First-principles data

crystal & space group & case & functional & result \\
\hline
MgZn2S3 & Cmc21 & - & DFT (r2SCAN) & mean atomic volume 20.6 Å^3/atom \\
HfZr7 & Immm & - & DFT (r2SCAN) & bulk modulus B 96 GPa \\
caesium auride oxide & P63/mmc & (10-11)-oriented surface & DFT (r2SCAN) & surface energy σ 0.18 J m⁻² \\
Mn2Pd4InSb & P4/mmm & - & DFT (r2SCAN) & rigidity modulus 30 GPa; elastic modulus (E) 84 GPa \\
La2Te & I4/mmm & wavelength: 633, thickness: 10 & DFT (PBEsol) & color coordinate difference a* − b* -25.1 \\
LLGG & Ia-3d & - & an independent-particle absorption spectrum (r2SCAN, shifted to HSE06's gap) & optical absorption edge taken at α = 1 μm⁻¹ 4.79 eV; IPA birefringence Δn(0) in the static limit 0.000; polarization anisotropy of the absorption onset 0.00 eV; long-wavelength refractive index (IPA) 1.91; independent-particle electronic dielectric constant 3.67; α at λ = 589 nm 0.00 per μm \\
thallium antimonide & C2/m & (201)-oriented surface & DFT (r2SCAN) & work function 3.86 eV \\
Mg2Al3B10 & P6/mmm & - & DFT (r2SCAN) & net spin moment 0.00 μ_B/atom \\
PbTi2O5 & Pmmn & - & r2SCAN with the gap of HSE06, with independent particles & largest principal static electronic refractive index n(0) 2.25; WDD single-effective-oscillator energy E_o 7.9 eV \\
LiBi & P4/mmm & (201) surface & r2SCAN+rVV10 & surface energy σ 0.52 J m⁻² \\
MnTi2O6 & C2/m & - & r2SCAN+U & bulk modulus B 221 GPa \\
AuSb & Fm-3m & (100)-oriented surface & DFT (r2SCAN) & surface energy σ 0.47 J m⁻² \\
Nb3Re2C & P4132 & - & r2SCAN, intrinsic part, bands filled at 300 K & unconventional spin Hall conductivity (r²SCAN, spin polarisation along the spin flow) 0 ħ/e S/cm; spin Hall conductivity (r2SCAN) -741 ħ/e S/cm \\
Sc5Pd4Si6 & Immm & - & DFT (r2SCAN) & minimum over directions of the r2SCAN phonon-limited resistivity ρ at room temperature 31.28 μΩ-cm \\
KCu4Sb2 & R-3m & - & r2SCAN+rVV10 & net spin moment 0.00 μ_B/atom \\
zircon-type calcium chromate(VI) & - & - & DFT (r2SCAN) & r2SCAN BTE mean free path Λ_50 at 50% thermal conductivity accumulation at room temperature 19.7 nm; κ_L (avg., isotopically pure, 300 K, r2SCAN-BTE) 5.40 W m-1 K-1; four-phonon contribution to the total scattering rate of heat-carrying phonons at room temperature (BTE, r2SCAN) 16.4 % \\